Simulation summary

Task: estimate the scalar-relativistic CCSD(T) result for a system of two uncharged Se atoms in free space (lowest electronic state found, relative to the separated-atom limit) (remark: not checked against measurements).
Answer: energy relative to the separated atoms at R = 1.3 Å 35.33 eV, energy relative to the separated atoms at R = 1.4 Å 21.39 eV, energy relative to the separated atoms at R = 1.5 Å 12.03 eV, energy relative to the separated atoms at R = 1.6 Å 5.842 eV, energy relative to the separated atoms at R = 1.8 Å -0.666 eV and energy relative to the separated atoms at R = 2 Å -2.952 eV

Q: What does PBEsol (partly with r2SCAN force constants) + T-matrix and Boltzmann transport give for substitutional Ta in Si (silicon) (defect charge +1, Ta in a relaxed off-site position, scattering by free carriers excluded) (remark: the same calculation in r2SCAN missed its lab check on dopants that give free carriers; from a small supercell, whose images affect the defect strongly)?
A: The critical defect density n_c for a 10% loss of lattice thermal conductivity (LTC) at 300 K is 1.3e+18 per cm³ and the critical defect density n_c for a 50% loss of lattice thermal conductivity (LTC) at 300 K is 2.9e+19 per cm³.

Task: estimate the r2SCAN+rVV10 result for the reaction O-H* + EtI → O-C2H5* + HI (EtI = iodoethane) on amorphous SiO2 with 4.1 OH per 100 Å² of surface (slab cell with a surface area of 1.45 nm²) (remark: this method missed its lab check on barriers; one patch of a glass that a learned potential made; the slab has a lower form).
Answer: E_TS − E_IS, with the adsorbed state as initial state (IS) 2.00 eV and ΔE_TS (vs. separated reactants) 1.26 eV

Q: What does r2SCAN+rVV10 give for an isolated slab with 5 metal-atom layers built from bulk P21/c HfO2 in the (111) orientation (1 O replaced by 2 Cl apiece on each surface per 49 Å² cell) (remark: not checked against measurements)?
A: The mean nearest-neighbor cation–anion distance in cation layer 1 from the surface (two-face average) is 2.157 Å, the mean nearest-neighbor cation–anion distance in cation layer 2 from the surface (two-face average) is 2.127 Å and the mean nearest-neighbor cation–anion distance in cation layer 3 from the surface (two-face average) is 2.125 Å.

Q: What does ωB97M-V//ωB97X-D3(BJ) give for gaseous TMDSO (name: 1,1,3,3-tetramethyldisiloxane)?
A: The ΔE_relax (cation, neutral geometry → cation geometry) is -0.66 eV.

Task: estimate the RPBE on r2SCAN geometries result for yttrium on an iridium site at a coherent twin boundary (CTB) on (111) in Ir (iridium) (space group Fm-3m) (remark: not checked against measurements; the reference site may not be converged).
Answer: segregation energy at the site closest to the fault plane (negative = bound) -0.108 eV and E_seg at the most stable site near the fault, negative for binding -0.168 eV

Q: What does scalar-relativistic LDA give for a free pair of neutral arsenic and tungsten atoms (lowest electronic state found, relative to the separated-atom limit) (remark: not checked against measurements; lacks spin-orbit coupling, which matters here)?
A: The energy relative to the separated atoms at R = 1.6 Å is 7.512 eV, the energy relative to the separated atoms at R = 1.8 Å is -1.146 eV, the energy relative to the separated atoms at R = 2 Å is -4.352 eV and the energy relative to the separated atoms at R = 2.2 Å is -5.031 eV.

Task: estimate the LAK on r2SCAN geometries result for a Ga atom (bonded to 5 O at 1.89 to 2.06 Å) in a-Ga2O3 (defect-free, melt-quenched sample 1) (remark: such values missed their lab check; a learned potential made the glass).
Answer: gallium-71 quadrupolar coupling C_Q -6.8 MHz

Q: What does HSE06 hybrid DFT give for the Mg–vacancy complex (Mg_In–Vac_In) in c-indium(III) oxide (charge -1, spin 1/2, on the In site with 6 O at a mean 2.18 Å and the In site with 6 O at a mean 2.19 Å, about C1 symmetry, nucleus: O with 4 In at 2.16 to 2.26 Å, 3.61 Å from the atom with the most spin)?
A: The ¹⁷O A_iso is -5.20 MHz, the anisotropic ¹⁷O hyperfine coupling constant b (A∥ = a + 2b) is -3.01 MHz, the ¹⁷O nuclear quadrupole coupling e²Qq/h is -1.28 MHz, the η_EFG is 0.44, the ∫(ρ↑ − ρ↓) dV over the atom's Voronoi cell is 0.016 electrons and the site-projected net spin of s character (PAW sphere) is 0.001 electrons.

Q: What does r2SCAN+rVV10 give for a 60°-aligned WSe2 (bottom)/MoSe2 (top) heterobilayer with stacking order AbA-CbC (sites lettered from the bottom, anions in capitals, strained to a common lattice, in an applied vertical field D/ε0, positive upward, atoms held fixed, steps are vacuum above minus below, without the applied field's own drop) (remark: not checked against measurements)?
A: The electrostatic potential step at D/ε_0 = 2 V/nm is 2187.1 mV.

Q: What does r2SCAN meta-GGA give for the P–F complex (P_C–F_i) in 4H-silicon carbide (space group P63mc) (lowest formation energy configuration for each q) (remark: not checked against measurements)?
A: The lowest eigenvalue of the elastic dipole tensor in charge state 0 (positive for lattice expansion) is 27.1 eV, the second-largest principal component of the elastic dipole tensor for charge state 0 (positive if the defect expands the lattice) is 28.7 eV and the highest principal component of the elastic dipole tensor, P_max (charge state 0, positive for expansion of the host) is 29.8 eV.

Q: What does PBEsol ΔSCF on r2SCAN+rVV10 geometries give for a C atom (in C5HF6O2; bonded to H and 2 C) of reacted hexafluoroacetylacetone (enol) (split into C5HF6O2 (on Zr) and H (on O)) on hydroxylated monoclinic ZrO2(-111), with 4.5 bridging OH per nm² (coverage 0.75 per nm²) (remark: not checked against measurements; other products may be lower)?
A: The C 1s core-level shift relative to C bonded to H and 2 C in gas-phase Hhfac is -1.71 eV.